Calculated properties

[r²SCAN+U] Fe2O(BO3) warwickite [P2_1/c, monoclinic]: elastic constant (C46) = 0.0 GPa
[r²SCAN] orthorhombic BaIrZn2 [Cmcm, orthorhombic]: width of hyperbolic range = 0.00 eV, mean interband ε2 from 800 to 2500 nm = 23
[r²SCAN] cubic NiPdPtGa [F-43m, cubic]: states at the Fermi level per eV per atom of its element (Ni 3d) = 1.17, states at the Fermi level per eV per atom of its element (Pd 4d) = 0.32, states at the Fermi level per eV per atom of its element (Pt 5d) = 0.40, states at the Fermi level per eV per atom of its element (Ga 4s) = 0.030, states at the Fermi level per eV per atom of its element (Ga 4p) = 0.29
[r²SCAN+rVV10 shifted to the HSE06 gap] monoclinic C3H12Ga2N2Se7 [P2_1, monoclinic]: refractive index at long wavelengths = 2.21, electronic permittivity = 4.87, refractive index at 589 nm = 2.34, birefringence at long wavelengths = 0.296, birefringence at 589 nm = 0.368, onset of direct absorption at 1 per μm = 2.70 eV
[r²SCAN] trigonal SrAlRuO6 [P312, trigonal]: distance to the next valence band of its spin = 0.94 eV
[HSE06] cubic AlW4S8 [F-43m, cubic]: calculated least direct gap = 0.67 eV
[r²SCAN] orthorhombic ScZr2As [Cmcm, orthorhombic]: formation energy = -0.80 eV per atom
[r²SCAN] tetragonal HfZr4Zn3 [P4/mmm, tetragonal]: colour CIELAB (L*) = 79, colour CIELAB (a*) = 1, colour CIELAB (b*) = 2, colour CIELAB (C*) = 2